Computed values

B3LYP-D4/C-PCM with no outer waters gives the aqueous species Mn(C$_2$H$_4$NO$_2$)(H$_2$O)$_4$⁺ (octahedral, sextet, ligand bound by 1 amine N and 1 carboxyl O; ligand, in any protonation state: glycinate) a bond length from Mn to the ligand's carboxyl O of 2.137 Å, a bond length from Mn to the ligand's amine N of 2.246 Å, a shortest bond length from Mn to water of 2.230 Å and a longest bond length from Mn to water of 2.251 Å.